First-principles data

At the RPBE//rev-vdW-DF2 level, MoBr4* → MoBr3* + Br* on I-precovered, Si-terminated Mo3Si(110) (5.9 I/nm²) (1.35 nm² cell) (remark: the clean surface was searched harder than the layer; it binds differently on the clean surface) shows a difference in gas-referenced transition-state energy between the covered and clean surfaces (covered − clean) of 2.97 eV.
According to r²SCAN+rVV10//rev-vdW-DF2, the reaction Ni(dmap)2* + H* → Ni(dmap)* + Hdmap* on Ni/Si-terminated NiSi(111) precovered with 2.6 H per nm² (1.54 nm² cell, Hdmap: 1-dimethylamino-2-propanol, dmap: 1-dimethylamino-2-propoxide) (remark: the same calculation in rev-vdW-DF2 missed its lab check on clean surfaces' barriers; the barrier may be far too high, as the path may not begin at the reactant's lowest pose; the clean surface's value is doubtful; the barrier may be too low, as DFT didn't follow the whole path; the clean surface was searched harder than the layer; the clean surface's cell may differ in width) has a difference in gas-referenced transition-state energy between the covered and clean surfaces (covered − clean) of 0.31 eV.
At the RPBE//rev-vdW-DF2 level, Al(CH3)3(ads) → Al(CH3)2(ads) + CH3(ads) on Cl-covered Mo(321), initial Cl coverage 7.2 atoms nm⁻² (1.11 nm² cell) (remark: the layer rearranges into a higher form than its reference, and a lower one may exist; the clean surface's value is doubtful) shows a difference in gas-referenced transition-state energy between the covered and clean surfaces (covered − clean) of 2.68 eV.
According to optB88-vdW//rev-vdW-DF2, the reaction Ir(MeCp)(cod)* + O* → Ir(MeCp)* + cyclo[CH(O)CH2CH2CHCHCH2CH2CH]* on Ir(111) precovered with 5.0 O per nm² (1.61 nm² cell, cod: 1,5-cyclooctadiene) (remark: the same calculation in rev-vdW-DF2 missed its lab check on clean surfaces' barriers; the clean surface's value is doubtful; DFT didn't follow the whole path; the clean surface's cell may differ in width) has a difference in gas-referenced transition-state energy between the covered and clean surfaces (covered − clean) of 0.42 eV.
According to optB88-vdW//rev-vdW-DF2, the reaction Rh(acac)(cod)* → Rh(cyclo[CCH2CH2CHCHCH2CH2CH])(acac)* + H* on Rh(211) precovered with 11.2 H per nm² (1.78 nm² cell, acac: acetylacetonate, cod: 1,5-cyclooctadiene) (remark: the same calculation in rev-vdW-DF2 missed its lab check on clean surfaces' barriers; the clean surface was searched harder than the layer; it binds differently on the clean surface) has a difference in gas-referenced transition-state energy between the covered and clean surfaces (covered − clean) of 1.24 eV.
According to RPBE//rev-vdW-DF2, the (CH3)2NNH2* → N(CH3)2* + NH2* step on p-cymene-precovered Ru(0001) (0.6 cymene nm⁻²) (1.59 nm² cell, cymene: p-cymene) (remark: the clean surface's cell may differ in width) has a difference in gas-referenced transition-state energy between the covered and clean surfaces (covered − clean) of 0.24 eV.
At the optB88-vdW//rev-vdW-DF2 level, the Si2H6* + I* → SiH3SiH2* + HI* step on Si-terminated NbSi2(10-12) bearing an I precoverage of 5.2 atoms per nm² (1.53 nm² cell) (remark: the same calculation in rev-vdW-DF2 missed its lab check on clean surfaces' barriers; the barrier may be too high, as the path starts above the reactants' lowest state; the layer rearranges into a higher form than its reference, and a lower one may exist; it binds differently on the clean surface; the clean surface's value is doubtful) shows a difference in gas-referenced transition-state energy between the covered and clean surfaces (covered − clean) of 2.68 eV.
At the r²SCAN+rVV10//rev-vdW-DF2 level, Si3H8* → SiH3SiH2* + SiH3* on MnP-type RhSi(011) (axes b < a < c), Si termination, 12.6 Si per nm² precoverage (1.58 nm² cell) (remark: the same calculation in rev-vdW-DF2 missed its lab check on clean surfaces' barriers; the search may have missed a lower arrangement of the layer; it binds differently on the clean surface; the clean surface's value is doubtful) shows a difference in gas-referenced transition-state energy between the covered and clean surfaces (covered − clean) of 0.58 eV.
According to optB88-vdW//rev-vdW-DF2, the reaction Ti(N(CH3)2)3(Cp)* → Ti(cyclo[CCHCHCHCH])(N(CH3)2)3* + H* on Si-terminated C54-TiSi2(111) precovered with 8.8 Cl per nm² (1.82 nm² cell) (remark: the same calculation in rev-vdW-DF2 missed its lab check on clean surfaces' barriers; the surface itself rearranges; counts from the reactant's rearranged layer; the top may be too high, as its layer is in a higher form than the reactant's; may include a further rebuilding of the surface; the clean surface was searched harder than the layer; it binds differently on the clean surface) has a difference in gas-referenced transition-state energy between the covered and clean surfaces (covered − clean) of 2.14 eV.
At the optB88-vdW//rev-vdW-DF2 level, the reaction SiH3N(CH3)2* → SiH2N(CH3)2* + H* on Co/Si-terminated CoSi(100) precovered with 1.9 (Cp) per nm² (1.56 nm² cell) (remark: the same calculation in rev-vdW-DF2 missed its lab check on clean surfaces' barriers; the clean surface's cell may differ in width) shows a difference in gas-referenced transition-state energy between the covered and clean surfaces (covered − clean) of 0.10 eV.
At the RPBE//rev-vdW-DF2 level, the reaction Cu(hfac)(cod)* → Cu(hfac)* + cod* on Al-terminated θ-CuAl2(001) precovered with 15.9 Al per nm² (1.83 nm² cell, cod: 1,5-cyclooctadiene, hfac: hexafluoroacetylacetonate) (remark: the saddle has no imaginary mode on a rigid slab; the surface itself rearranges; it binds differently on the clean surface) shows a difference in gas-referenced transition-state energy between the covered and clean surfaces (covered − clean) of -0.03 eV.
At the rev-vdW-DF2 level, bond scission in Ni(CH2CHCH2)2* to give Ni(CH2CHCH2)* and CH2CHCH2* on Si-terminated NiSi2(111) with a pre-existing Ni adlayer of 15.6 atoms per nm² (1.15 nm² cell) (remark: this method missed its lab check on clean surfaces' barriers; an earlier saddle may be higher; it binds differently on the clean surface) shows a difference in gas-referenced transition-state energy between the covered and clean surfaces (covered − clean) of 0.33 eV.
According to rev-vdW-DF2, the reaction Rh(Cp)* → Rh(cyclo[CCHCHCHCH])* + H* on Al/Rh-terminated RhAl(110) precovered with 4.9 AlCl per nm² (1.01 nm² cell) (remark: this method missed its lab check on clean surfaces' barriers) has a difference in gas-referenced transition-state energy between the covered and clean surfaces (covered − clean) of -1.22 eV.
At the r²SCAN+rVV10//rev-vdW-DF2 level, the reaction AlH(CH3)2* → Al(CH3)2* + H* on Al-terminated γ-TiAl(110) precovered with 8.8 Cl per nm² (1.37 nm² cell) (remark: the same calculation in rev-vdW-DF2 missed its lab check on clean surfaces' barriers; the layer has a lower arrangement that the search missed; the surface itself rearranges; counts from the reactant's rearranged layer; the top may be too high, as its layer is in a higher form than the reactant's; the search may have missed a lower arrangement of the layer; may include a further rebuilding of the surface; the layer is metastable; the slab's lower magnetic state isn't used; it binds differently on the clean surface) shows a difference in gas-referenced transition-state energy between the covered and clean surfaces (covered − clean) of 0.86 eV.
At the RPBE//rev-vdW-DF2 level, the reaction SiH3CH3* → SiH2CH3* + H* on Si-terminated PtSi(011) (axes b < a < c) precovered with 3.8 CH3 per nm² (1.58 nm² cell) (remark: it binds differently on the clean surface) shows a difference in gas-referenced transition-state energy between the covered and clean surfaces (covered − clean) of 0.40 eV.
According to RPBE//rev-vdW-DF2, AlH(CH3)2* → Al(CH3)2* + H* on Cl-precovered Al/Co-terminated CoAl(110) (6.6 Cl/nm²) (0.91 nm² cell) (remark: it binds differently on the clean surface) has a difference in gas-referenced transition-state energy between the covered and clean surfaces (covered − clean) of 1.13 eV.
At the r²SCAN+rVV10//rev-vdW-DF2 level, the reaction Si3H8* + Cl* → SiH3SiH2SiH2* + HCl* on Ni-terminated δ-Ni2Si(100) (axes b < a < c) precovered with 5.7 Cl per nm² (1.05 nm² cell) (remark: the same calculation in rev-vdW-DF2 missed its lab check on clean surfaces' barriers; the barrier may be too high, as the path starts above the reactants' lowest state; the layer rearranges into a higher form than its reference, and a lower one may exist; close to its periodic image, so may depend on the cell's size; the clean surface's value is doubtful) shows a difference in gas-referenced transition-state energy between the covered and clean surfaces (covered − clean) of 2.69 eV.
At the rev-vdW-DF2 level, the reaction Si2H6* + Br* → SiH3SiH2* + HBr* on Si-terminated tetragonal WSi2(112) precovered with 6.4 Br per nm² (1.24 nm² cell) (remark: this method missed its lab check on clean surfaces' barriers; the layer has a lower arrangement that the search missed; the surface itself rearranges; the layer rearranges into a higher form than its reference, and a lower one may exist) shows a difference in gas-referenced transition-state energy between the covered and clean surfaces (covered − clean) of 1.51 eV.
At the RPBE//rev-vdW-DF2 level, TiF2* → TiF* + F* on C-precovered, Al-terminated Al3Ti(110) (10.7 C/nm²) (1.4 nm² cell) (remark: the layer has a lower arrangement that the search missed; the saddle has no imaginary mode on a rigid slab; the surface itself rearranges; counts from the reactant's rearranged layer; the top may be too high, as its layer is in a higher form than the reactant's; may include a further rebuilding of the surface; the saddle is mainly another motion than the bond's breaking) shows a difference in gas-referenced transition-state energy between the covered and clean surfaces (covered − clean) of -2.66 eV.
According to r²SCAN+rVV10//rev-vdW-DF2, the reaction Ru(C6H6)(chd)* → Ru(cyclo[CCHCHCHCHCH])(chd)* + H* on Al-terminated RuAl(100) precovered with 16.1 H per nm² (1.61 nm² cell, chd: 1,3-cyclohexadiene) (remark: the same calculation in rev-vdW-DF2 missed its lab check on clean surfaces' barriers; the barrier may be too high, as the path starts above the reactants' lowest state; it binds differently on the clean surface) has a difference in gas-referenced transition-state energy between the covered and clean surfaces (covered − clean) of -0.23 eV.
According to rev-vdW-DF2, Si3H8* dissociation to SiH3SiHSiH3* + H* on the (10-12) face of Si-terminated TaSi2 carrying 3.9 N(CH3)2 per nm² (1.53 nm² cell) (remark: this method missed its lab check on clean surfaces' barriers; the saddle has no imaginary mode on a rigid slab; the layer rearranges into a higher form than its reference, and a lower one may exist; the saddle is mainly another motion than the bond's breaking; it binds differently on the clean surface) has a difference in gas-referenced transition-state energy between the covered and clean surfaces (covered − clean) of 1.18 eV.